Ti3Cu2AgAl9 (R3, #146) by DFT-r2SCAN → calculated band gap 0.0 eV
HfTiSe3Te (Pm) by HISS (remark: doubtful) → calculated band gap 0.3 eV
Sc4InBiN2 (P-6m2, #187), (11-20) surface, 4.9 Å slab by DFT-r2SCAN → calculated band gap 0.0 eV
SrCa2Au3 (P4/mmm, #123), (101) surface, 3.4 Å slab by DFT-HSE06 → calculated band gap 0.0 eV
Hg2Mg3ZnSSe5 (Cm, #8) by DFT-HSE06 → calculated band gap 1.9 eV
Pu2Pd2In (P4/mbm, #127), (101) surface, 6.9 Å slab by DFT (LDA) (remark: not the ground state) → calculated band gap 0.0 eV
Mg3La3Ir2Au (P-62m, #189), (10-10) surface, 19.6 Å slab by SOGGA → calculated band gap 0.0 eV
Ag2SeO4 (Fddd), (001) surface, 6.3 Å film by DFT-HSE06 → calculated band gap 3.1 eV
Y2ScAlN4 (C2/m, #12), (010) surface, 6.5 Å slab by HSEsol (remark: doubtful: the cells may differ in a second way, such as a distortion that only some of them made, so their differences needn't come from the stated change) → calculated band gap 1.9 eV
TiV6Mo5 (Cmmm, #65) by HSEsol → calculated band gap 0.0 eV
CsRbAgP (Ama2, #40) by DFT-r2SCAN → calculated band gap 1.4 eV
MoRuAl (I4mm, #107), (110) surface, 4.2 Å slab by HSE12s → calculated band gap 0.0 eV